{"compound": "α-cristobalite SiO₂(101) with a single-silanol density of 4.9 nm⁻²", "system": "band of the umbrella of CH3 bonded to C (mixed with the wag of CH2 bonded to C and N; 8 modes per cell) at the reacting site after the step O-H* + Hf(NEt2)4 → O-Hf(NEt2)3* + HNEt2, 1.6 nm² cell", "method": "r2SCAN+rVV10", "remark": "such values missed their lab check in r2SCAN+rVV10; the product may have lower forms", "harmonic freq. (intensity-weighted avg.) [cm⁻¹]": 1379, "harmonic band position after H → D exchange [cm⁻¹]": 1099}
{"compound": "uncovered (0001) face of ruthenium", "system": "band of the up-and-down vibration of H bonded to three Ru (one mode per cell) at the reacting site after the step Et* → CH2=CH2* + H* (earlier: Et is adsorbed alone), 1.0 nm² cell", "method": "rev-vdW-DF2", "remark": "such values missed their lab check in r2SCAN+rVV10; the product may have lower forms", "band position (harmonic approximation) [cm⁻¹]": 1106}